When BaMgAsH (No. 156) is calculated with G0W0 with the Wannier-Mott model (from r2SCAN), the lowest direct exciton energy (G0W0+BSE) is 3.25 eV.

We ran G0W0 with the Wannier-Mott model (from r2SCAN) on beta-NaFeO2-type lithium gallium sulfide and found that its lowest direct exciton energy (G0W0+BSE) is 4.79 eV.

When Li2NiO3 (C2/m) is calculated with G0W0 with the Bethe-Salpeter equation (from r2SCAN), the lowest direct exciton energy (G0W0+BSE) is 1.78 eV and the binding energy Eb of the lowest singlet exciton (G₀W₀ bands) is 0.87 eV.

We ran G0W0 with the Bethe-Salpeter equation (from r2SCAN) on boric oxide-II and found that its lowest direct exciton energy (G0W0+BSE) is 11.24 eV and its calculated excitonic binding energy entering the optical bandgap is 1.12 eV.

When the barium actinium tantalum oxide Ba2AcTaO6 (No. 12) is calculated with G0W0 with the Bethe-Salpeter equation (from r2SCAN), the lowest direct exciton energy (G0W0+BSE) is 5.10 eV and the calculated excitonic binding energy entering the optical bandgap is 0.64 eV.

When beta-rubidium silanide is calculated with G0W0 with the Bethe-Salpeter equation (from r2SCAN), the lowest direct exciton energy (G0W0+BSE) is 3.63 eV and the calculated excitonic binding energy entering the optical bandgap is 0.65 eV.